DFT results

We ran hybrid DFT (HSE06) on the (11-20) surface plane of Ba4SSe3 (R-3m, no. 166) (d_slab = 9.2 Å) and found that its ionization potential is 4.46 eV.

We ran vdW-DF3-opt2 on the (100) surface plane of AgCuIn2S4 (I-42m, no. 121) (d_slab = 14.1 Å) and found that its ionization potential is 6.05 eV.

We ran DFT (PBEsol) on the (010) surface plane of CdZnS2 (Pmc21, no. 26) (d_slab = 6.9 Å) and found that its ionization potential is 5.88 eV.

We ran DFT (r2SCAN) on the (100) surface plane of BaMgBi2 (P4/nmm, no. 129) (d_slab = 4.7 Å) and found that its ionization potential is 3.23 eV.

When the (001) surface plane of marrite (AgPbAsS3) (d_slab = 7.2 Å) is calculated with vdW-DF-C09, the ionization potential is 5.07 eV.

When a 2D sheet of Nb2Sn3S10 (C2/m, no. 12) (layer count 1) is calculated with r2SCAN+D3(BJ), the ionization potential is 5.84 eV.

When the (101) surface plane of silver tantalate (P4/mbm, no. 127) (d_slab = 4.8 Å) is calculated with DFT (r2SCAN) (remark: doubtful: the cells may differ in a second way, such as a distortion that only some of them made, so their differences needn't come from the stated change), the ionization potential is 6.41 eV.

When a 2D sheet of ZrSnSe4 (P2/c, no. 13) (layer count 1) is calculated with DFT-LDA, the ionization potential is 6.08 eV.

We ran HISS on the (100) surface of WTiO4 (P21212) (9.3 Å film) (remark: doubtful: this k-mesh is coarse for a metal) and found that its ionization potential is 6.59 eV.

We ran mTASK on a sheet of Hf5S8Se2 (C2/m) (1 layer) and found that its ionization potential is 6.53 eV.

When the (001) surface of RuSe2 (Pa-3) (12.0 Å film) is calculated with DFT (PBEsol), the ionization potential is 5.02 eV.

When the (100) surface plane of SrTiN2 (P4/nmm, no. 129) (d_slab = 17.3 Å) is calculated with vdW-DF3-opt2, the ionization potential is 3.76 eV.